r2SCAN+rVV10//rev-vdW-DF2 gives the reaction Co(CH3C(O)CC(CH3)O)* → Co* + CH3C(O)CC(CH3)O* on Co/Si-terminated CoSi2(110) (remark: the same calculation in rev-vdW-DF2 missed its lab check; the barrier may be too low, as DFT didn't follow the whole path) an activation energy (E_a) relative to the adsorbed reactant state of 0.36 eV.

rev-vdW-DF2 predicts that COOH* → CO* + OH* on aluminum-terminated D0₂₃-phase ZrAl₃(110) (remark: this method missed its lab check) has an activation energy (E_a) relative to the adsorbed reactant state of 0.83 eV.

r2SCAN+rVV10//rev-vdW-DF2 gives the elementary step HCO* → CH* + O* at the Al/Ru-terminated (110) surface of RuAl (remark: the same calculation in rev-vdW-DF2 missed its lab check; the slab's lower magnetic state isn't used) an activation energy (E_a) relative to the adsorbed reactant state of 0.55 eV.

r2SCAN+rVV10//rev-vdW-DF2 predicts that Si₂Cl₆* → SiCl₂SiCl₃* + Cl* on Si-terminated NbSi₂(101̄2) with 7.8 Cl nm⁻² preadsorbed (surface cell area 1.53 nm²) (remark: the same calculation in rev-vdW-DF2 missed its lab check on clean surfaces' barriers; the surface itself rearranges; the layer rearranges into a lower form than its reference; counts from the reactant's rearranged layer; only an estimate, as no saddle converged) has an activation energy (E_a) relative to the adsorbed reactant state of 2.56 eV.

rev-vdW-DF2 gives the reaction Al(CH3)2Cl* → Al(CH3)Cl* + CH3* on Al/Co-terminated CoAl(110) precovered with 3.3 CH2CHCH2 per nm² (0.91 nm² cell) (remark: this method missed its lab check on clean surfaces' barriers; the barrier may be too high, as the path starts above the reactants' lowest state; the saddle has no imaginary mode on a rigid slab) an activation energy (E_a) relative to the adsorbed reactant state of 0.64 eV, an E_TS − E(gas-phase reactant) of -0.83 eV and a ΔE_a,app (covered − clean), with gas-phase reference states of 0.51 eV.

optB88-vdW//rev-vdW-DF2 predicts that Al(N(CH₃)₂)(Cp)(ads) → Al(N(CH₃)₂)(ads) + Cp(ads) on NiAl(100) (Al termination) (remark: the same calculation in rev-vdW-DF2 missed its lab check; an adsorbate's ring lies on the surface, and has nearly left its metal; the saddle is mainly another motion than the bond's breaking) has an activation energy (E_a) relative to the adsorbed reactant state of 1.08 eV.

rev-vdW-DF2 gives the reaction (CH3)2NNH2* → N(CH3)2* + NH2* on Ir(111) precovered with 1.9 (EtCp) per nm² (1.61 nm² cell) (remark: this method missed its lab check on clean surfaces' barriers) an activation energy (E_a) relative to the adsorbed reactant state of 0.17 eV.

optB88-vdW//rev-vdW-DF2 gives the reaction Mo(HN(CH3)2)(N(CH3)2)3N* → Mo(N(CH3)2)3N* + HN(CH3)2* on Mo/N-terminated β-Mo2N(001) (remark: the same calculation in rev-vdW-DF2 missed its lab check; only an estimate, as no saddle converged) an activation energy (E_a) relative to the adsorbed reactant state of 0.94 eV.